Simulation summary

compound  symmetry  system  functional  remark  formation energy [eV]
Pd11In5  P2/m  neutral Pd vacancy (site 2 of 7), 32-atom cell, In-rich  PBEsol  -  0.5
Pb$_6$Se$_5$Te  C2/m  V$_{\mathrm{Se}}^{0}$ defect (site 1 of 3), 36-site supercell, all Δμ = 0 relative to the elemental phases  MACE-MPA-0 (machine-learned potential)  -  1.8
AlIn$_3$Sc$_4$N$_8$  Pm  Al$_{\mathrm{In}}^{0}$ defect (site 2 of 3), 32-site supercell, all Δμ = 0 relative to the elemental phases  r2SCAN  -  -2.2
Ga$_7$InSe$_5$S$_3$  P3m1  V$_{\mathrm{S}}^{0}$ defect (site 2 of 3), 48-site supercell, all Δμ = 0 relative to the elemental phases  SevenNet-0 (machine-learned potential)  doubtful: it includes the strain energy of another functional's geometry  1.3
RhPdZnGa  P4mm  neutral Rh-on-Pd antisite, 32-atom cell, from the pure elements  PBEsol  -  -0.1
TiHf$_3$Sr$_4$O$_{12}$  P$\bar{1}$  V$_{\mathrm{O}}^{0}$ defect (site 1 of 6), 40-site supercell, all Δμ = 0 relative to the elemental phases  PBEsol  -  6.6
ZnAu$_3$Sc$_2$Mg$_2$  P$\bar{4}$m2  Au$_{\mathrm{Zn}}^{0}$ defect, 32-site supercell, all Δμ = 0 relative to the elemental phases  MACE-MPA-0 (machine-learned potential)  -  -0.9
BeCsBr$_3$  C2/m  V$_{\mathrm{Be}}^{0}$ defect, 40-site supercell, all Δμ = 0 relative to the elemental phases  r2SCAN  -  4.7
Ti3InN  Cmmm  neutral N interstitial, 30-atom cell, from the pure elements  PBEsol  -  -1.5
GaCuSiSe$_4$  I$\bar{4}$  V$_{\mathrm{Cu}}^{0}$ defect, 35-site supercell, all Δμ = 0 relative to the elemental phases  r2SCAN+D3(BJ)-ATM  -  0.9
AlCu$_4$Au$_5$  P4/mmm  V$_{\mathrm{Cu}}^{0}$ defect (next to 8 Au and 6 Cu), 40-site supercell, all Δμ = 0 relative to the elemental phases  PET-MAD-S 1.6 (machine-learned potential)  -  0.5
Sn$_2$PbCaO$_6$  Amm2  O$_{\mathrm{i}}^{0}$ defect, 30-site supercell, all Δμ = 0 relative to the elemental phases  LDA  doubtful: it includes the strain energy of another functional's geometry  -0.1
Al$_5$GaN$_4$P$_2$  P3m1  V$_{\mathrm{N}}^{0}$ defect (site 2 of 4), 36-site supercell, all Δμ = 0 relative to the elemental phases  PBEsol  -  5.0
Rb2KYF6  P21/c  neutral F vacancy (site 2 of 3), 40-atom cell, from the pure elements  PBEsol  -  6.3
AlGa$_5$N$_6$  C222  V$_{\mathrm{N}}^{0}$ defect (next to 1 Al and 3 Ga), 24-site supercell, all Δμ = 0 relative to the elemental phases  PBEsol  -  4.0
Al$_8$Fe$_4$Lu  I4/mmm  V$_{\mathrm{Fe}}^{0}$ defect, 26-site supercell, all Δμ = 0 relative to the elemental phases  PET-OMat-S (machine-learned potential)  -  1.9
MoWZr$_2$C$_4$  P2/m  Zr$_{\mathrm{Mo}}^{0}$ defect, 32-site supercell, all Δμ = 0 relative to the elemental phases  r2SCAN  -  -1.8
AgCuAl6  Fm-3m  neutral O interstitial, 32-atom cell, from the pure elements  LDA  doubtful: it includes the strain energy of another functional's geometry  -4.1
HfPbTl$_2$Se$_4$  C2/c  V$_{\mathrm{Pb}}^{0}$ defect, 32-site supercell, all Δμ = 0 relative to the elemental phases  r2SCAN+SOC  doubtful: it includes the strain energy of another functional's geometry  2.3
Sn$_2$NbS$_6$  -  V$_{\mathrm{S}}^{0}$ defect (next to 1 Nb and 2 Sn) in a sheet, 27-site supercell, all Δμ = 0 relative to the elemental phases  r2SCAN  -  1.7
In$_6$PAs$_5$  R3  As$_{\mathrm{In}}^{0}$ defect (site 4 of 4), 48-site supercell, all Δμ = 0 relative to the elemental phases  optB86b-vdW  doubtful: it includes the strain energy of another functional's geometry  1.5
Cu$_2$Nb  P6$_3$/mmc  V$_{\mathrm{Cu}}^{0}$ defect (site 2 of 2), Cu-rich limit, 36-atom supercell  r2SCAN  -  1.8
Sr3Mn2FeO9  P3m1  neutral Mn-on-Sr antisite (site 3 of 3), 45-atom cell, from the pure elements  r2SCAN  -  4.0
In$_6$ZnY  P4/mmm  Zn$_{\mathrm{Y}}^{0}$ defect, 32-site supercell, all Δμ = 0 relative to the elemental phases  OFR2  doubtful: it includes the strain energy of another functional's geometry  2.5